Computed values

1. Zr diffusion along the Σ11 (113)[1-10] symmetric tilt grain boundary in fcc Rh: r2SCAN (remark: this method missed its lab check) segregation energy, E_seg, with respect to the most stable bulk site in Rh (negative for attraction) -0.28 eV
2. La-for-Al substitution in the amorphous Al2O3 layer of an Ru(0001)-electrode stack, within the amorphous Al2O3 layer, d = 4.1 Å from the electrode's outermost plane, interface 1, 5 O neighbours, 10.5×10¹³ cm^-2: LAK (remark: one site in one model; the defect moves or rebonds away from this site) Bader electron transfer from the defect to the electrode -0.01, Bader partial charge of La 2.18 e
3. CHCCHCO/RuAl(110) with mixed Al/Ru termination: detailed balance with unit sticking on optB88-vdW//rev-vdW-DF2 (remark: the same calculation in rev-vdW-DF2 missed its lab check on binding energies) common logarithm of the desorption rate coefficient k_des in s⁻¹ at 200 °C -23.3, common logarithm of the desorption rate coefficient k_des in s⁻¹ at 300 °C -15.8, common logarithm of the desorption rate coefficient k_des in s⁻¹ at 400 °C -10.5
4. reaction Ti(CH3)2(Cp)* → Ti(CH3)2* + (Cp)* on Si/Ti-terminated C54-TiSi2(131) (axes a < b < c): RPBE//rev-vdW-DF2 (remark: this method puts whole depositions too far uphill) reaction energy relative to isolated adsorbed species, without coadsorbate interactions -0.53 eV
5. amorphous multicomponent oxide with In, Ga and Zn cations in a mole ratio of 1:1:4, O atom (bonded to 1 In and 3 Zn; 3.47 Å from the defect) at an O vacancy (charge 0; the missing O was bonded to 3 Zn; nearest metals Zn at 1.6 Å, Zn at 1.7 Å, Zn at 2.1 Å, Zn at 3.0 Å and Zn at 3.0 Å): r2SCAN (remark: not checked against measurements; a learned potential made the glass; with the core hole its sign may differ) initial-state O 1s core-level binding energy shift relative to the O average in the defect-free film 0.18 eV, change in the atom's initial-state O 1s binding energy on introducing the defect -0.10 eV
6. HfO4Zr (Pc, no. 7), La(Zr)–Va(O) center, on the O sublattice with 1 Hf and 2 Zr neighbours, average bond length 2.11 Å, total magnetization 1 μB for q = -2 and 0 μB for q = -3: DD-r²SCAN (remark: one charge is never the lowest (negative U); such values missed their lab check) vertical optical transition energy for electron ionization at q = -3 1.51 eV
7. adsorbate-free MgO(100), ligand transfer O* + Hacnac → O-H* + acnac* (acnac = 4-iminopent-2-en-2-olate), which hands acnac to a top Mg atom (originally bonded to 5 O), 1.41 nm² supercell: HSE06-D3(BJ)//r²SCAN+rVV10 (remark: not checked against measurements; the ligand ends on another atom) activation energy from the adsorbed state 0.35 eV, energy of the TS referenced to the separated reactants -0.94 eV, reverse reaction barrier 0.13 eV, overall barrier (largest rise from any state to a later one) 0.35 eV
8. SiO2 on the polar faces of 4H-SiC, C atom (bonded to 1 H at 1.08 Å and 3 Si at 1.86 to 1.87 Å; bonded to the added H; 3.9 Å into the 4H-SiC from the interface at the Si face (0001) of 4H-SiC) at a Si vacancy with added 3 H (charge 0; spin moment 1 μB; 3.1 Å into the 4H-SiC from the interface at the Si face (0001) of 4H-SiC) in a stack: r²SCAN ΔSCF on HSE06 geometries (remark: atoms' shifts narrowly missed their lab check; one small model of the interface; the mean of any spin-split line) C 1s XPS chemical shift from the mean binding energy in the defect-free 4H-SiC interior 0.01 eV